A sheet of CuAsF5 in C2/c (2 layers) was studied in r2SCAN+D4 (remark: not the ground state), where its total magnetic moment per atom equals 0.14 μ_B/atom.